DFT results

r²SCAN+rVV10 predicts that an O atom (bonded to Ru, and to Hf of the surface) of intact adsorbed RuO4 on fluorinated monoclinic HfO2(001), with 7.6 bridging F per nm² (coverage 0.95 per nm²) (remark: one of several forms of this termination; the surface is metastable, as it has a lower form) has a bond length O-Ru of 1.71 Å, a bond length O-Hf (to the surface) of 2.30 Å and a height above the adsorbate-free surface's top heavy atom of 0.9 Å.